DFT results

According to r²SCAN on HSE06 geometries, Ga substituting for Al (GaAl) in α-Al₂O₃ (charge -1, spin 1/2, about C3 symmetry, nucleus: Al with 6 O at 1.85 to 1.99 Å, 3.37 Å from the atom with the most spin, mean of 3 alike) (remark: this charge is never the stable one; the isotropic part lacks core polarization) has an isotropic ²⁷Al HFCC of 6.96 MHz and a b(²⁷Al) = (A∥ − A_iso)/2 of 0.51 MHz.
At the RPBE-D3//r²SCAN+rVV10 level, SiH₂I₂ adsorbed at the hydroxylated (111) facet of bixbyite-structured Y₂O₃ bearing 3.1 bridging OH groups per nm² (associative (non-dissociative) adsorption at 0.52 nm⁻²) (remark: not checked against measurements; at best metastable, as a reacted form is lower in r2SCAN+rVV10) shows an Ead (negative values indicate attraction to the surface) of -1.46 eV.